{"formula": "Li5NpN4", "sg": "Immm, No. 71", "xc": "r2SCAN shifted to the HSE06 gap with spin–orbit coupling", "zero-frequency electronic refractive index": 2.64, "clamped-ion dielectric permittivity ε(∞)": 6.96, "optical constant n at 589 nm": 3.33, "long-wavelength Δn": 0.593, "birefringence at 589 nm": 1.165, "lowest photon energy with direct absorption coefficient α_dir ≥ 1 μm⁻¹ [eV]": 1.80}